First-principles data

trigonal PtHfSe2S2 in P-3m1, trigonal, temperature: 300 / Boltzmann equation in r²SCAN+D4 / mean κ_lat at room temperature obtained by solving the phonon Boltzmann equation with r2SCAN force constants: 26.92 W m-1 K-1
ZrSn2O6 in Cmmm, temperature: 300, grain: 20 / Boltzmann equation in r²SCAN / mean κ_lat at room temperature obtained by solving the phonon Boltzmann equation with r2SCAN force constants: 24.96 W m-1 K-1 / r2SCAN BTE phonon thermal conductivity κph in the direction of poorest heat conduction at room temperature: 20.18 W m-1 K-1 / ratio of κL in the most conductive direction to that in the least conductive at room temperature (Boltzmann transport, r²SCAN): 1.65 / r2SCAN BTE mode-averaged phonon linewidth normalized by frequency at room temperature: 1.1 % / coherence fraction κC/(κP + κC) at room temperature from r2SCAN BTE calculations: 3 % / phonon thermal conductivity for 20 nm grains at room temperature calculated with r2SCAN: 8.2 W m-1 K-1
Tb6MgO6Cl8 in P-3m1, temperature: 300 / Boltzmann equation in r²SCAN+rVV10 / mean κ_lat at room temperature obtained by solving the phonon Boltzmann equation with r2SCAN force constants: 10.61 W m-1 K-1 / r2SCAN BTE phonon thermal conductivity κph in the direction of poorest heat conduction at room temperature: 0.53 W m-1 K-1 / lattice thermal conductivity anisotropy κ_max/κ_min at room temperature (dispersion-corrected r2SCAN): 29.6 / r2SCAN+vdW average phonon linewidth-to-frequency ratio at room temperature: 1.4 %
tetragonal BaB2Se4 in I422, tetragonal, temperature: 300 / Boltzmann equation in r²SCAN / mean κ_lat at room temperature obtained by solving the phonon Boltzmann equation with r2SCAN force constants: 4.63 W m-1 K-1 / lowest directional κL at room temperature (r2SCAN): 1.80 W m-1 K-1 / ratio of the largest to the smallest principal lattice thermal conductivity at room temperature calculated with r2SCAN: 5.7 / mean fractional phonon linewidth ⟨Γ/ω⟩ at room temperature from r²SCAN: 1.5 % / coherence fraction κC/(κP + κC) at room temperature from r2SCAN BTE calculations: 3 %
α-PbO2-type SnO2 in Pbcn / Boltzmann equation in r²SCAN / mean κ_lat at room temperature obtained by solving the phonon Boltzmann equation with r2SCAN force constants: 27.57 W m-1 K-1; vs measured: SnO2 (P42/mnm): thermal conductivity 30.4 W/(m K) (328 K)
tetragonal ThNF (thorium nitride fluoride) in P4/nmm, tetragonal, temperature: 300 / Boltzmann equation in r²SCAN / mean κ_lat at room temperature obtained by solving the phonon Boltzmann equation with r2SCAN force constants: 7.50 W m-1 K-1
TiSiO4 in Cmmm, temperature: 300, grain: 20 / Boltzmann equation in r²SCAN / mean κ_lat at room temperature obtained by solving the phonon Boltzmann equation with r2SCAN force constants: 25.12 W m-1 K-1 / r2SCAN BTE phonon thermal conductivity κph in the direction of poorest heat conduction at room temperature: 19.02 W m-1 K-1 / ratio of κL in the most conductive direction to that in the least conductive at room temperature (Boltzmann transport, r²SCAN): 1.91 / r2SCAN BTE mode-averaged phonon linewidth normalized by frequency at room temperature: 1.9 % / coherence fraction κC/(κP + κC) at room temperature from r2SCAN BTE calculations: 2 % / phonon thermal conductivity for 20 nm grains at room temperature calculated with r2SCAN: 10.4 W m-1 K-1
tetragonal LiVN2 in I-42d, tetragonal, temperature: 300, grain: 20 / Boltzmann equation in r²SCAN / mean κ_lat at room temperature obtained by solving the phonon Boltzmann equation with r2SCAN force constants: 21.73 W m-1 K-1 / r2SCAN BTE phonon thermal conductivity κph in the direction of poorest heat conduction at room temperature: 19.23 W m-1 K-1 / ratio of κL in the most conductive direction to that in the least conductive at room temperature (Boltzmann transport, r²SCAN): 1.39 / r2SCAN BTE mode-averaged phonon linewidth normalized by frequency at room temperature: 1.0 % / coherence fraction κC/(κP + κC) at room temperature from r2SCAN BTE calculations: 2 % / phonon thermal conductivity for 20 nm grains at room temperature calculated with r2SCAN: 7.7 W m-1 K-1
MgP2O6 in C2/c, temperature: 300 / Boltzmann equation in r²SCAN / mean κ_lat at room temperature obtained by solving the phonon Boltzmann equation with r2SCAN force constants: 7.42 W m-1 K-1 / lowest directional κL at room temperature (r2SCAN): 4.91 W m-1 K-1 / ratio of the largest to the smallest principal lattice thermal conductivity at room temperature calculated with r2SCAN: 2.5 / mean fractional phonon linewidth ⟨Γ/ω⟩ at room temperature from r²SCAN: 1.3 % / coherence fraction κC/(κP + κC) at room temperature from r2SCAN BTE calculations: 6 %
SmThN2Br in P3m1, temperature: 300 / Boltzmann equation in r²SCAN / mean κ_lat at room temperature obtained by solving the phonon Boltzmann equation with r2SCAN force constants: 8.40 W m-1 K-1 / lowest directional κL at room temperature (r2SCAN): 2.18 W m-1 K-1 / ratio of the largest to the smallest principal lattice thermal conductivity at room temperature calculated with r2SCAN: 5.3 / mean fractional phonon linewidth ⟨Γ/ω⟩ at room temperature from r²SCAN: 1.2 % / coherence fraction κC/(κP + κC) at room temperature from r2SCAN BTE calculations: 1 %
tetragonal Ba3YbB8S16 in P422, tetragonal, temperature: 300 / Boltzmann equation in r²SCAN / mean κ_lat at room temperature obtained by solving the phonon Boltzmann equation with r2SCAN force constants: 6.19 W m-1 K-1 / lowest directional κL at room temperature (r2SCAN): 1.77 W m-1 K-1 / ratio of the largest to the smallest principal lattice thermal conductivity at room temperature calculated with r2SCAN: 8.5 / mean fractional phonon linewidth ⟨Γ/ω⟩ at room temperature from r²SCAN: 1.6 % / coherence fraction κC/(κP + κC) at room temperature from r2SCAN BTE calculations: 5 %
rhombohedral RbRh2TaO6 in R-3, rhombohedral, temperature: 300 / Boltzmann equation in r²SCAN / mean κ_lat at room temperature obtained by solving the phonon Boltzmann equation with r2SCAN force constants: 1.89 W m-1 K-1